Relaxed structures from a DFT study of Mg on Si's site at the Si core of the basal 30° Shockley partial in SiC (P63mc)

They can include metastable forms and reference structures, such as a clean host or a free molecule. Learned potentials proposed many of the starting structures, and made any amorphous part.

The defect in the perfect supercell (C448MgSi447, charge -2), relaxed in r2SCAN:
896
Lattice="18.6574 -20.1532 -1.5388 18.6574 20.1532 1.5388 0 0 12.3107" pbc="T T T"
Si 17.78 -17.624 -0.018
C 17.757 -15.712 0.02
Si 15.993 -15.112 0.004
Si 21.325 -15.113 -0.002
C 15.987 -13.218 0
C 21.326 -13.218 0.004
Si 14.215 -12.595 0
Si 19.545 -12.599 -0.002
Si 24.875 -12.598 0
C 14.213 -10.698 0
C 19.547 -10.698 0
C 24.877 -10.701 0
Si 10.662 -10.078 0
Si 15.993 -10.079 0
Si 21.323 -10.079 0
Si 26.653 -10.078 0
C 10.662 -8.189 0
C 15.993 -8.187 0
C 21.323 -8.187 0
C 26.654 -8.189 0
Si 7.108 -7.558 0
Si 12.439 -7.558 0
Si 17.77 -7.559 0
Si 23.1 -7.559 0
Si 28.431 -7.557 0
C 7.112 -5.665 0
C 12.44 -5.663 0
C 17.77 -5.662 0
C 23.1 -5.663 0
C 28.43 -5.664 0
Si 5.331 -5.038 0
Si 10.662 -5.039 0
Si 15.993 -5.04 0
Si 21.324 -5.04 0
Si 26.655 -5.039 0
Si 31.988 -5.034 0
C 5.338 -3.153 0
C 10.666 -3.151 0
C 15.994 -3.15 0
C 21.323 -3.151 0
C 26.651 -3.151 0
C 31.983 -3.149 0
Si 3.549 -2.521 0
Si 8.886 -2.52 0
Si 14.217 -2.52 0
Si 19.547 -2.52 0
Si 24.877 -2.52 0
Si 30.211 -2.518 0
C 35.337 -0.695 0
C 3.56 -0.63 0
C 8.892 -0.625 0
C 14.218 -0.625 0
C 19.546 -0.625 0
C 24.873 -0.625 0
C 30.197 -0.625 0
Si 5.323 -0.006 0
Si 10.663 -0.002 0
Si 15.993 -0.002 0
Si 21.323 -0.001 0
Si 26.652 -0.002 0
Si 31.985 -0.006 0
C 18.656 -18.265 1.537
Si 20.429 -17.642 1.531
C 15.099 -15.738 1.541
C 20.434 -15.735 1.537
Si 18.653 -15.112 1.54
C 13.325 -13.226 1.539
C 18.66 -13.217 1.543
C 23.99 -13.226 1.54
Si 16.882 -12.597 1.538
Si 22.211 -12.596 1.54
C 11.549 -10.701 1.539
C 16.881 -10.698 1.539
C 22.213 -10.698 1.54
Si 13.327 -10.078 1.539
Si 18.659 -10.079 1.539
Si 23.988 -10.078 1.539
C 7.997 -8.19 1.539
C 13.327 -8.188 1.539
C 18.658 -8.187 1.539
C 23.989 -8.188 1.539
C 29.319 -8.19 1.539
Si 9.773 -7.558 1.539
Si 15.104 -7.559 1.539
Si 20.435 -7.559 1.539
Si 25.766 -7.558 1.539
C 9.776 -5.664 1.539
C 15.105 -5.663 1.539
C 20.435 -5.662 1.539
C 25.765 -5.663 1.539
C 31.095 -5.664 1.539
Si 7.997 -5.039 1.539
Si 13.328 -5.04 1.539
Si 18.658 -5.04 1.539
Si 23.989 -5.04 1.539
Si 29.321 -5.038 1.539
C 8.002 -3.152 1.539
C 13.33 -3.151 1.539
C 18.658 -3.15 1.539
C 23.987 -3.151 1.539
C 29.316 -3.151 1.539
Si 6.219 -2.519 1.539
Si 11.551 -2.52 1.539
Si 16.882 -2.52 1.539
Si 22.212 -2.52 1.539
Si 27.543 -2.519 1.539
Si 32.876 -2.512 1.542
C 6.23 -0.625 1.539
C 11.555 -0.625 1.539
C 16.882 -0.625 1.539
C 22.21 -0.625 1.539
C 27.536 -0.625 1.539
Si 7.997 -0.002 1.538
Si 13.329 -0.002 1.539
Si 18.658 -0.001 1.539
Si 23.988 -0.001 1.539
Si 29.317 -0.003 1.54
Si 34.636 -0.019 1.521
C 2.668 1.887 1.539
C 8.001 1.888 1.539
C 13.33 1.887 1.539
C 18.658 1.887 1.539
C 23.987 1.887 1.539
C 29.316 1.888 1.539
C 34.647 1.888 1.539
Si 4.433 2.512 1.539
Si 9.773 2.518 1.539
Si 15.105 2.518 1.539
Si 20.435 2.519 1.539
Si 25.766 2.518 1.539
Si 31.1 2.515 1.538
C 4.448 4.414 1.54
C 9.776 4.413 1.539
C 15.105 4.412 1.539
C 20.435 4.412 1.539
C 25.764 4.413 1.539
C 31.094 4.414 1.539
Si 7.995 5.035 1.539
Si 13.327 5.037 1.539
Si 18.658 5.037 1.539
Si 23.989 5.037 1.539
Si 29.322 5.035 1.539
C 7.997 6.926 1.539
C 13.328 6.925 1.539
C 18.658 6.924 1.539
C 23.988 6.925 1.539
C 29.318 6.926 1.539
Si 11.55 7.557 1.539
Si 16.881 7.558 1.539
Si 22.212 7.557 1.539
Si 27.543 7.556 1.539
C 16.881 9.449 1.539
C 22.212 9.45 1.539
C 11.55 9.45 1.539
C 27.542 9.451 1.539
Si 13.327 10.076 1.539
Si 18.658 10.077 1.539
Si 23.988 10.075 1.539
C 13.326 11.961 1.539
C 18.658 11.96 1.539
C 23.99 11.96 1.539
Si 15.104 12.597 1.539
Si 20.433 12.6 1.539
C 15.102 14.485 1.539
C 20.434 14.487 1.539
Si 18.657 15.14 1.539
C 18.657 17.018 1.539
Si 16.856 17.652 1.539
Mg 18.655 20.126 1.539
C 32.834 -0.622 1.562
Si 2.658 -0.019 1.557
C 0.99 -0.695 1.703
Si 17.774 -17.64 3.07
C 17.768 -15.737 3.08
Si 15.993 -15.121 3.077
Si 21.319 -15.121 3.075
C 15.992 -13.226 3.078
C 21.325 -13.225 3.078
Si 14.217 -12.598 3.077
Si 19.547 -12.596 3.078
Si 24.876 -12.598 3.078
C 14.215 -10.7 3.078
C 19.548 -10.697 3.079
C 24.878 -10.701 3.078
Si 10.662 -10.078 3.078
Si 15.993 -10.079 3.078
Si 21.324 -10.078 3.078
Si 26.654 -10.079 3.078
C 10.662 -8.189 3.078
C 15.993 -8.188 3.078
C 21.323 -8.187 3.078
C 26.654 -8.189 3.078
Si 7.108 -7.557 3.078
Si 12.439 -7.558 3.078
Si 17.77 -7.558 3.078
Si 23.1 -7.558 3.078
Si 28.431 -7.558 3.078
C 7.111 -5.665 3.078
C 12.441 -5.663 3.078
C 17.77 -5.662 3.078
C 23.1 -5.662 3.077
C 28.429 -5.664 3.077
Si 5.331 -5.037 3.077
Si 10.662 -5.039 3.078
Si 15.993 -5.04 3.078
Si 21.323 -5.04 3.078
Si 26.654 -5.039 3.078
Si 31.985 -5.038 3.079
C 5.338 -3.153 3.079
C 10.666 -3.151 3.078
C 15.994 -3.151 3.078
C 21.323 -3.15 3.077
C 26.651 -3.151 3.078
C 31.978 -3.153 3.08
Si 3.555 -2.512 3.073
Si 8.886 -2.519 3.078
Si 14.217 -2.52 3.078
Si 19.547 -2.52 3.078
Si 24.877 -2.52 3.078
Si 30.207 -2.519 3.08
C 3.596 -0.622 3.093
C 8.892 -0.625 3.078
C 14.219 -0.625 3.077
C 19.546 -0.625 3.078
C 24.873 -0.625 3.078
C 30.189 -0.625 3.085
C 35.536 -0.629 3.076
Si 0.023 -0.019 3.073
Si 5.345 -0.002 3.085
Si 10.664 -0.002 3.077
Si 15.993 -0.001 3.078
Si 21.323 -0.001 3.077
Si 26.652 -0.002 3.078
Si 31.97 -0.002 3.084
C 5.339 1.89 3.079
C 10.666 1.887 3.078
C 15.994 1.887 3.078
C 21.322 1.887 3.078
C 26.651 1.888 3.078
C 31.978 1.89 3.081
Si 7.107 2.518 3.078
Si 12.439 2.518 3.078
Si 17.77 2.519 3.078
Si 23.1 2.519 3.078
Si 28.432 2.517 3.078
Si 33.767 2.512 3.071
C 7.112 4.415 3.079
C 12.441 4.413 3.078
C 17.77 4.412 3.078
C 23.099 4.413 3.078
C 28.429 4.413 3.078
Si 5.33 5.033 3.077
Si 10.662 5.036 3.078
Si 15.993 5.037 3.078
Si 21.323 5.037 3.078
Si 26.655 5.036 3.078
Si 31.986 5.034 3.078
C 10.663 6.925 3.078
C 15.993 6.924 3.078
C 21.323 6.924 3.078
C 26.653 6.925 3.078
Si 8.884 7.556 3.078
Si 14.216 7.557 3.078
Si 19.546 7.558 3.078
Si 24.877 7.557 3.078
Si 30.209 7.556 3.078
C 14.216 9.45 3.078
C 19.546 9.449 3.078
C 24.877 9.45 3.078
C 8.885 9.451 3.078
Si 10.662 10.076 3.078
Si 15.993 10.077 3.078
Si 21.323 10.078 3.077
Si 26.654 10.075 3.078
C 15.992 11.961 3.078
C 21.324 11.961 3.078
Si 12.44 12.597 3.078
Si 17.77 12.6 3.076
Si 23.101 12.595 3.077
C 17.769 14.486 3.076
C 23.106 14.482 3.078
Si 15.992 15.115 3.081
Si 21.326 15.115 3.076
C 15.984 16.984 3.087
C 21.337 16.984 3.077
Si 19.558 17.652 3.097
C 18.654 -18.261 4.616
Si 20.432 -17.641 4.616
C 15.101 -15.739 4.616
C 20.435 -15.739 4.616
Si 18.656 -15.121 4.616
C 13.326 -13.226 4.617
C 18.659 -13.225 4.616
C 23.99 -13.227 4.616
Si 16.882 -12.599 4.616
Si 22.211 -12.599 4.616
C 11.55 -10.701 4.617
C 16.881 -10.7 4.616
C 22.213 -10.7 4.616
Si 13.328 -10.079 4.617
Si 18.659 -10.078 4.617
Si 23.988 -10.079 4.616
C 7.997 -8.19 4.617
C 13.328 -8.189 4.617
C 18.658 -8.186 4.617
C 23.988 -8.188 4.616
C 29.318 -8.19 4.617
Si 9.773 -7.558 4.617
Si 15.105 -7.559 4.617
Si 20.435 -7.558 4.617
Si 25.765 -7.558 4.616
C 9.776 -5.664 4.617
C 15.105 -5.663 4.617
C 20.435 -5.662 4.616
C 25.764 -5.664 4.616
C 31.093 -5.666 4.617
Si 7.997 -5.038 4.617
Si 13.328 -5.04 4.617
Si 18.658 -5.04 4.616
Si 23.989 -5.04 4.616
Si 29.319 -5.039 4.617
C 8.002 -3.152 4.617
C 13.33 -3.151 4.617
C 18.658 -3.15 4.616
C 23.986 -3.151 4.616
C 29.313 -3.152 4.618
Si 6.221 -2.518 4.616
Si 11.552 -2.52 4.616
Si 16.882 -2.52 4.617
Si 22.211 -2.52 4.616
Si 27.541 -2.52 4.617
Si 32.873 -2.519 4.616
C 0.885 -0.621 4.642
C 6.24 -0.625 4.622
C 11.556 -0.625 4.616
C 16.882 -0.625 4.616
C 22.209 -0.625 4.616
C 27.533 -0.625 4.619
C 32.866 -0.625 4.618
Si 2.665 -0.007 4.614
Si 8.004 -0.002 4.619
Si 13.329 -0.002 4.616
Si 18.658 -0.001 4.616
Si 23.986 -0.001 4.616
Si 29.312 -0.002 4.62
Si 34.654 -0.006 4.609
C 2.667 1.888 4.616
C 8.003 1.888 4.617
C 13.33 1.887 4.616
C 18.658 1.887 4.617
C 23.986 1.887 4.616
C 29.314 1.888 4.618
C 34.647 1.888 4.616
Si 4.439 2.514 4.615
Si 9.774 2.518 4.617
Si 15.105 2.519 4.616
Si 20.435 2.519 4.616
Si 25.765 2.518 4.616
Si 31.097 2.518 4.617
C 4.444 4.413 4.616
C 9.777 4.413 4.617
C 15.106 4.412 4.617
C 20.435 4.412 4.616
C 25.764 4.413 4.616
C 31.092 4.415 4.618
Si 7.996 5.036 4.617
Si 13.328 5.037 4.616
Si 18.658 5.037 4.616
Si 23.989 5.037 4.616
Si 29.32 5.036 4.617
C 7.998 6.926 4.617
C 13.328 6.924 4.616
C 18.658 6.924 4.616
C 23.988 6.925 4.617
C 29.317 6.926 4.617
Si 11.55 7.556 4.616
Si 16.881 7.557 4.616
Si 22.212 7.558 4.616
Si 27.543 7.557 4.617
C 16.881 9.449 4.617
C 22.212 9.45 4.617
C 11.55 9.45 4.616
C 27.542 9.451 4.617
Si 13.327 10.076 4.616
Si 18.658 10.077 4.616
Si 23.988 10.076 4.617
C 13.325 11.961 4.617
C 18.658 11.961 4.616
C 23.99 11.962 4.617
Si 15.104 12.595 4.618
Si 20.434 12.598 4.617
C 15.1 14.482 4.62
C 20.435 14.486 4.617
Si 18.654 15.116 4.618
C 18.651 16.984 4.624
Si 16.883 17.633 4.612
Si 17.774 -17.64 6.163
C 17.768 -15.737 6.153
Si 15.993 -15.121 6.156
Si 21.319 -15.121 6.158
C 15.992 -13.226 6.155
C 21.325 -13.225 6.154
Si 14.217 -12.598 6.156
Si 19.547 -12.596 6.155
Si 24.876 -12.598 6.155
C 14.215 -10.7 6.155
C 19.548 -10.697 6.154
C 24.878 -10.701 6.155
Si 10.662 -10.078 6.155
Si 15.993 -10.079 6.155
Si 21.324 -10.078 6.155
Si 26.653 -10.079 6.155
C 10.663 -8.189 6.155
C 15.993 -8.188 6.155
C 21.323 -8.187 6.155
C 26.653 -8.19 6.155
Si 7.107 -7.556 6.155
Si 12.439 -7.558 6.155
Si 17.77 -7.558 6.155
Si 23.1 -7.558 6.155
Si 28.431 -7.558 6.155
C 7.11 -5.664 6.155
C 12.441 -5.663 6.155
C 17.77 -5.662 6.155
C 23.1 -5.662 6.155
C 28.428 -5.665 6.155
Si 5.329 -5.036 6.155
Si 10.663 -5.04 6.155
Si 15.993 -5.04 6.155
Si 21.323 -5.04 6.155
Si 26.654 -5.04 6.155
Si 31.984 -5.038 6.155
C 5.334 -3.15 6.155
C 10.667 -3.151 6.155
C 15.994 -3.151 6.155
C 21.323 -3.15 6.155
C 26.649 -3.152 6.155
C 31.979 -3.152 6.155
Si 3.551 -2.515 6.155
Si 8.888 -2.519 6.155
Si 14.217 -2.52 6.155
Si 19.547 -2.52 6.155
Si 24.876 -2.52 6.155
Si 30.207 -2.519 6.155
C 3.563 -0.624 6.155
C 8.899 -0.625 6.155
C 14.219 -0.625 6.155
C 19.546 -0.625 6.155
C 24.871 -0.625 6.155
C 30.2 -0.625 6.155
C 35.532 -0.625 6.155
Si 0.002 -0.001 6.155
Si 5.335 -0.003 6.155
Si 10.668 -0.002 6.155
Si 15.993 -0.001 6.155
Si 21.322 -0.001 6.155
Si 26.648 -0.001 6.155
Si 31.986 -0.003 6.155
C 5.335 1.888 6.155
C 10.667 1.888 6.155
C 15.994 1.887 6.155
C 21.322 1.887 6.155
C 26.649 1.888 6.155
C 31.981 1.888 6.155
Si 7.107 2.517 6.155
Si 12.44 2.518 6.155
Si 17.77 2.519 6.155
Si 23.1 2.519 6.155
Si 28.43 2.519 6.155
Si 33.766 2.513 6.155
C 7.11 4.414 6.155
C 12.441 4.413 6.155
C 17.77 4.412 6.155
C 23.099 4.413 6.155
C 28.427 4.414 6.155
Si 5.328 5.034 6.155
Si 10.662 5.037 6.155
Si 15.993 5.037 6.155
Si 21.324 5.037 6.155
Si 26.654 5.037 6.155
Si 31.986 5.035 6.155
C 10.663 6.925 6.155
C 15.993 6.924 6.155
C 21.323 6.924 6.155
C 26.652 6.926 6.155
Si 8.884 7.556 6.155
Si 14.216 7.557 6.155
Si 19.546 7.558 6.155
Si 24.877 7.557 6.155
Si 30.209 7.555 6.155
C 14.215 9.449 6.155
C 19.547 9.449 6.155
C 8.885 9.451 6.155
C 24.877 9.45 6.156
Si 10.662 10.075 6.155
Si 15.993 10.075 6.156
Si 21.323 10.077 6.155
Si 26.654 10.076 6.155
C 15.991 11.959 6.156
C 21.324 11.962 6.156
Si 12.439 12.596 6.155
Si 17.769 12.595 6.156
Si 23.099 12.598 6.155
C 17.766 14.481 6.158
C 23.101 14.49 6.155
Si 15.992 15.116 6.155
Si 21.32 15.121 6.153
C 15.988 16.999 6.157
C 21.323 17.005 6.154
Si 19.539 17.642 6.153
C 18.657 -18.265 7.695
Si 20.429 -17.642 7.702
C 15.099 -15.738 7.692
C 20.434 -15.735 7.696
Si 18.653 -15.112 7.693
C 13.325 -13.226 7.694
C 18.66 -13.217 7.69
C 23.99 -13.226 7.693
Si 16.882 -12.597 7.695
Si 22.211 -12.596 7.693
C 11.55 -10.701 7.694
C 16.881 -10.698 7.694
C 22.213 -10.698 7.693
Si 13.327 -10.078 7.694
Si 18.659 -10.079 7.694
Si 23.988 -10.078 7.694
C 7.997 -8.19 7.694
C 13.327 -8.188 7.694
C 18.658 -8.187 7.694
C 23.989 -8.188 7.694
C 29.318 -8.191 7.694
Si 9.773 -7.558 7.694
Si 15.104 -7.559 7.694
Si 20.435 -7.559 7.694
Si 25.765 -7.558 7.694
C 9.776 -5.664 7.694
C 15.105 -5.663 7.694
C 20.435 -5.662 7.694
C 25.764 -5.663 7.694
C 31.093 -5.666 7.694
Si 7.997 -5.038 7.694
Si 13.328 -5.04 7.694
Si 18.658 -5.04 7.694
Si 23.989 -5.04 7.694
Si 29.319 -5.039 7.694
C 8.002 -3.152 7.693
C 13.33 -3.151 7.694
C 18.658 -3.15 7.694
C 23.986 -3.151 7.694
C 29.313 -3.152 7.693
Si 6.221 -2.518 7.694
Si 11.552 -2.52 7.694
Si 16.882 -2.52 7.694
Si 22.211 -2.52 7.694
Si 27.541 -2.52 7.694
Si 32.873 -2.519 7.694
C 0.885 -0.621 7.668
C 6.24 -0.625 7.688
C 11.556 -0.625 7.695
C 16.882 -0.625 7.694
C 22.209 -0.625 7.694
C 27.533 -0.625 7.692
C 32.866 -0.625 7.692
Si 2.665 -0.007 7.697
Si 8.004 -0.002 7.691
Si 13.329 -0.002 7.695
Si 18.658 -0.001 7.694
Si 23.986 -0.001 7.694
Si 29.312 -0.002 7.691
Si 34.654 -0.006 7.702
C 2.667 1.888 7.695
C 8.003 1.888 7.694
C 13.33 1.887 7.694
C 18.658 1.887 7.694
C 23.986 1.887 7.694
C 29.314 1.888 7.693
C 34.647 1.888 7.695
Si 4.439 2.514 7.696
Si 9.774 2.518 7.694
Si 15.105 2.518 7.694
Si 20.435 2.519 7.694
Si 25.765 2.518 7.694
Si 31.097 2.518 7.694
C 4.444 4.413 7.694
C 9.777 4.413 7.694
C 15.106 4.412 7.694
C 20.435 4.412 7.694
C 25.764 4.413 7.694
C 31.092 4.415 7.693
Si 7.996 5.036 7.694
Si 13.328 5.037 7.694
Si 18.658 5.037 7.694
Si 23.989 5.037 7.694
Si 29.32 5.036 7.694
C 7.998 6.926 7.694
C 13.328 6.924 7.694
C 18.658 6.924 7.694
C 23.988 6.925 7.694
C 29.317 6.926 7.694
Si 11.55 7.556 7.694
Si 16.881 7.557 7.694
Si 22.212 7.558 7.694
Si 27.543 7.557 7.694
C 16.881 9.448 7.694
C 22.212 9.45 7.694
C 11.55 9.45 7.694
C 27.542 9.451 7.694
Si 13.327 10.075 7.694
Si 18.658 10.076 7.694
Si 23.988 10.077 7.694
C 13.326 11.961 7.694
C 18.658 11.959 7.694
C 23.989 11.963 7.694
Si 15.104 12.596 7.694
Si 20.434 12.599 7.694
C 15.1 14.486 7.694
C 20.434 14.489 7.694
Si 18.654 15.117 7.694
C 18.655 16.998 7.694
Si 16.88 17.636 7.694
C 17.757 -15.712 9.213
Si 15.993 -15.112 9.229
Si 21.325 -15.113 9.235
C 15.987 -13.218 9.233
C 21.326 -13.218 9.229
Si 14.216 -12.595 9.234
Si 19.545 -12.599 9.234
Si 24.875 -12.598 9.233
C 14.214 -10.698 9.233
C 19.547 -10.698 9.233
C 24.877 -10.701 9.233
Si 10.662 -10.078 9.233
Si 15.993 -10.079 9.233
Si 21.323 -10.079 9.233
Si 26.653 -10.079 9.233
C 10.662 -8.189 9.233
C 15.993 -8.187 9.233
C 21.323 -8.187 9.233
C 26.653 -8.189 9.233
Si 7.108 -7.557 9.233
Si 12.439 -7.558 9.233
Si 17.77 -7.559 9.233
Si 23.1 -7.559 9.233
Si 28.431 -7.558 9.233
C 7.111 -5.665 9.232
C 12.44 -5.663 9.233
C 17.77 -5.662 9.233
C 23.1 -5.663 9.233
C 28.429 -5.664 9.233
Si 5.331 -5.037 9.234
Si 10.662 -5.039 9.233
Si 15.993 -5.04 9.233
Si 21.324 -5.04 9.233
Si 26.654 -5.039 9.233
Si 31.985 -5.038 9.232
C 5.338 -3.153 9.231
C 10.666 -3.151 9.233
C 15.994 -3.151 9.233
C 21.323 -3.15 9.233
C 26.651 -3.151 9.233
C 31.978 -3.153 9.231
Si 3.555 -2.512 9.237
Si 8.886 -2.519 9.233
Si 14.217 -2.52 9.233
Si 19.547 -2.52 9.233
Si 24.877 -2.52 9.233
Si 30.207 -2.519 9.231
C 3.596 -0.622 9.217
C 8.892 -0.625 9.233
C 14.219 -0.625 9.233
C 19.546 -0.625 9.233
C 24.873 -0.625 9.233
C 30.189 -0.625 9.225
C 35.536 -0.629 9.234
Si 0.023 -0.019 9.237
Si 5.345 -0.002 9.225
Si 10.664 -0.002 9.233
Si 15.993 -0.002 9.233
Si 21.323 -0.001 9.233
Si 26.652 -0.002 9.233
Si 31.97 -0.002 9.226
C 5.339 1.89 9.232
C 10.666 1.887 9.233
C 15.994 1.887 9.233
C 21.322 1.887 9.233
C 26.651 1.888 9.233
C 31.978 1.89 9.229
Si 7.107 2.518 9.233
Si 12.439 2.518 9.233
Si 17.77 2.519 9.233
Si 23.1 2.519 9.233
Si 28.432 2.517 9.233
Si 33.767 2.512 9.24
C 7.112 4.415 9.232
C 12.441 4.413 9.233
C 17.77 4.412 9.233
C 23.099 4.413 9.233
C 28.429 4.414 9.233
Si 5.33 5.033 9.233
Si 10.662 5.036 9.233
Si 15.993 5.037 9.233
Si 21.324 5.037 9.233
Si 26.655 5.037 9.233
Si 31.986 5.034 9.233
C 10.663 6.925 9.233
C 15.993 6.924 9.233
C 21.323 6.924 9.233
C 26.653 6.925 9.233
Si 8.884 7.556 9.233
Si 14.216 7.557 9.233
Si 19.546 7.558 9.233
Si 24.877 7.557 9.233
Si 30.209 7.556 9.233
C 14.215 9.449 9.233
C 19.547 9.449 9.233
C 8.885 9.451 9.233
C 24.877 9.45 9.232
Si 10.661 10.075 9.233
Si 15.993 10.075 9.233
Si 21.323 10.077 9.233
Si 26.654 10.076 9.233
C 15.991 11.958 9.232
C 21.324 11.962 9.233
Si 12.439 12.596 9.233
Si 17.769 12.595 9.232
Si 23.099 12.598 9.233
C 17.766 14.481 9.231
C 23.101 14.49 9.233
Si 15.992 15.116 9.233
Si 21.32 15.121 9.235
C 15.988 16.999 9.231
C 21.323 17.005 9.234
Si 19.539 17.642 9.236
Si 17.78 -17.624 9.251
C 0.99 -0.695 10.607
C 32.834 -0.622 10.748
C 18.657 -18.082 10.772
Si 20.413 -17.625 10.772
C 15.104 -15.735 10.772
C 20.458 -15.712 10.772
Si 18.657 -15.138 10.772
C 13.325 -13.225 10.772
C 18.658 -13.227 10.772
C 23.989 -13.226 10.772
Si 16.883 -12.599 10.772
Si 22.21 -12.597 10.772
C 11.549 -10.701 10.772
C 16.881 -10.698 10.772
C 22.213 -10.698 10.772
Si 13.327 -10.077 10.772
Si 18.658 -10.079 10.772
Si 23.988 -10.079 10.772
C 7.997 -8.19 10.772
C 13.327 -8.187 10.772
C 18.658 -8.187 10.772
C 23.989 -8.188 10.772
C 29.319 -8.19 10.772
Si 9.773 -7.558 10.772
Si 15.104 -7.559 10.772
Si 20.435 -7.559 10.772
Si 25.765 -7.558 10.772
C 9.776 -5.664 10.772
C 15.105 -5.662 10.772
C 20.435 -5.662 10.772
C 25.765 -5.663 10.772
C 31.094 -5.664 10.772
Si 7.997 -5.039 10.772
Si 13.328 -5.04 10.772
Si 18.658 -5.04 10.772
Si 23.989 -5.04 10.772
Si 29.321 -5.038 10.772
C 8.002 -3.152 10.771
C 13.33 -3.151 10.772
C 18.658 -3.15 10.772
C 23.987 -3.151 10.772
C 29.316 -3.151 10.772
Si 6.219 -2.519 10.772
Si 11.551 -2.52 10.772
Si 16.882 -2.52 10.772
Si 22.212 -2.52 10.772
Si 27.543 -2.519 10.772
Si 32.876 -2.512 10.768
C 6.23 -0.625 10.772
C 11.555 -0.625 10.772
C 16.882 -0.625 10.772
C 22.21 -0.625 10.772
C 27.536 -0.625 10.771
Si 2.658 -0.019 10.753
Si 7.997 -0.002 10.772
Si 13.329 -0.002 10.772
Si 18.658 -0.001 10.772
Si 23.988 -0.001 10.772
Si 29.317 -0.003 10.771
Si 34.636 -0.019 10.789
C 2.668 1.887 10.772
C 8.001 1.888 10.772
C 13.33 1.887 10.772
C 18.658 1.887 10.772
C 23.987 1.887 10.772
C 29.316 1.888 10.771
C 34.647 1.888 10.771
Si 4.433 2.512 10.772
Si 9.773 2.518 10.772
Si 15.105 2.518 10.772
Si 20.435 2.519 10.772
Si 25.766 2.518 10.772
Si 31.1 2.515 10.772
C 4.448 4.414 10.77
C 9.776 4.413 10.772
C 15.105 4.412 10.772
C 20.435 4.412 10.772
C 25.764 4.413 10.772
C 31.094 4.414 10.772
Si 7.995 5.035 10.772
Si 13.327 5.037 10.772
Si 18.658 5.037 10.772
Si 23.989 5.037 10.772
Si 29.322 5.035 10.772
C 7.997 6.926 10.772
C 13.328 6.924 10.772
C 18.658 6.924 10.772
C 23.988 6.925 10.772
C 29.318 6.926 10.772
Si 11.55 7.556 10.772
Si 16.881 7.557 10.772
Si 22.212 7.558 10.772
Si 27.543 7.556 10.772
C 16.881 9.449 10.772
C 22.212 9.45 10.772
C 11.55 9.45 10.772
C 27.542 9.451 10.772
Si 13.327 10.076 10.772
Si 18.658 10.077 10.772
Si 23.988 10.076 10.771
C 13.325 11.961 10.772
C 18.658 11.961 10.772
C 23.99 11.962 10.771
Si 15.104 12.595 10.771
Si 20.434 12.598 10.772
C 15.1 14.482 10.769
C 20.435 14.485 10.771
Si 18.654 15.115 10.77
C 18.651 16.984 10.764
Si 16.883 17.633 10.777
C 5.334 1.887 12.311
C 10.665 1.887 12.311
C 15.994 1.887 12.311
C 21.323 1.887 12.311
C 26.651 1.887 12.311
C 31.981 1.888 12.311
Si 7.104 2.515 12.311
Si 12.439 2.518 12.311
Si 17.77 2.519 12.311
Si 23.1 2.519 12.311
Si 28.432 2.517 12.311
Si 33.771 2.512 12.311
C 7.111 4.413 12.311
C 12.441 4.413 12.311
C 17.77 4.412 12.311
C 23.099 4.413 12.311
C 28.429 4.413 12.311
Si 5.329 5.033 12.311
Si 10.662 5.036 12.311
Si 15.993 5.037 12.311
Si 21.324 5.037 12.311
Si 26.655 5.036 12.311
Si 31.99 5.034 12.311
C 10.662 6.925 12.311
C 15.993 6.924 12.311
C 21.323 6.924 12.311
C 26.653 6.925 12.311
Si 8.884 7.556 12.311
Si 14.216 7.557 12.311
Si 19.546 7.558 12.311
Si 24.877 7.557 12.31
Si 30.209 7.555 12.311
C 14.216 9.45 12.311
C 19.546 9.449 12.311
C 24.877 9.45 12.31
C 8.885 9.451 12.311
Si 10.661 10.075 12.311
Si 15.993 10.077 12.311
Si 21.323 10.078 12.311
Si 26.654 10.075 12.31
C 15.992 11.961 12.31
C 21.324 11.961 12.311
Si 12.44 12.597 12.311
Si 17.77 12.6 12.312
Si 23.101 12.595 12.311
C 17.769 14.486 12.312
C 23.106 14.482 12.31
Si 15.992 15.115 12.307
Si 21.326 15.115 12.312
C 15.984 16.984 12.301
C 21.337 16.984 12.311
Si 19.558 17.652 12.291
